| Compound | Case | Theory | Energy relative to the unstrained cell [meV/atom] | Shear stress [GPa] |
|---|---|---|---|---|
| CuAu-I-type Ga2SbAs | shear strain of +1.12% between the [110] and [001] directions | LDA | 0.438 | 0.494 |